Within r²SCAN+rVV10, an NbOI2-type monolayer of TiOI2 (uniform polarization reversal at fixed lattice) (remark: not checked against measurements) is found to have a switching barrier of 96.55 meV per 8-atom cell.